Computed values

Crystal; Space group; Case; Method; Remark; EA [eV]; experimental value
KCl2; C2/m; (010) surface, 4.3 Å film; TASK; -; 3.10; -
Pt3Se4Te2; Cm; sheet, 1 layer; r²SCAN+D3(BJ); doubtful; 3.98; -
Hf3Ti2S10; -; sheet; HSE06; -; 5.35; -
(110)-oriented Ag2SiAs2 surface; I-42d, #122; 9.6 Å film; sX-LDA; -; 4.15; -
(11-20)-oriented HgZrS2 surface; R-3m, #166; 7.2 Å film; HSE12s; -; 4.30; -
(110)-oriented SrSb2 surface; P21/m, #11; 6.4 Å film; HSE06; -; 3.96; -
(001)-oriented monoclinic yttrium(III) oxide surface; C2/m, #12; 5.6 Å film; r²SCAN+rVV10; -; 1.59; Y2O3 (Ia-3): electron affinity = 1.84 eV
vanadium(III) oxyfluoride (VOF); Pnma, #62; (100) slab, 10.5 Å film; HISS; -; 2.74; -